r2SCAN+rVV10 run on bare Rh(111), band of the torsion of CH3 bonded to three Rh (one mode per cell) at the reacting site after the step InMe3 → InMe2* + Me*, 1.0 nm² cell (remark: such values missed their lab check in r2SCAN+rVV10; the product may have lower forms) finished: harm. freq. = 438 1/cm, harmonic frequency with H replaced by D = 311 1/cm
HSE06 on r2SCAN geometries run on amorphous multicomponent oxide with In, Ga and Zn cations in a mole ratio of 1:4:1, In atom (neighbours O at 2.06, 2.11, 2.15, 2.16 and 2.25 Å; nearest metal Zn at 3.07 Å; 4.35 Å from the defect) at an O vacancy with one H 3.7 Å away (charge 0; as H on metal; the missing O was bonded to 3 Ga; the metals nearest to the vacant site are Ga at 1.5 Å, Zn at 2.1 Å, Ga at 2.6 Å, Ga at 3.1 Å and In at 4.0 Å) (remark: not checked against measurements; a learned potential made the glass; this method's Ga and In couplings were 30 to 70% too small in two measured radicals; the isotropic part lacks core polarization; this form is never the stable one in HSE06) finished: A_iso(¹¹⁵In) = 46.3 MHz, ¹¹⁵In HFCC (smallest-magnitude principal component) = 43.9 MHz, second-strongest principal hyperfine coupling to the indium-115 nucleus = 44.5 MHz, largest-magnitude principal value of the ¹¹⁵In hyperfine tensor = 50.4 MHz
DD-PBE0 on HSE06 geometries run on rutile (TiO2), substitutional Ir impurity at the Ti site (Ir_Ti), charge +2, spin 3/2, about D2h symmetry, nucleus: O with 3 Ti at 1.93 to 2.00 Å, 3.5 Å from the atom with the most spin, mean of 4 alike finished: ¹⁷O hyperfine coupling (A_xx + A_yy + A_zz)/3 = -0.26 MHz, A_dip(¹⁷O) (A∥ = A_iso + 2A_dip) = -0.62 MHz, Voronoi spin population of the atom = 0.009 electrons
HISS + one-dimensional multiphonon theory with HSE06 coupling run on wurtzite GaN (P63mc), Cd on Ga's site next to a vacancy of Ga, net spin 3 μB at charge -1 and 2 μB at charge -2 (remark: the spin is unsure; the pair isn't bound at some charges; from an extrapolated curve; other routes probably dominate; such values missed their lab check badly, and real capture can be far faster) finished: hole capture cross section by direct multiphonon emission at 300 K for the defect in charge state -2 = 1.9e-20 cm²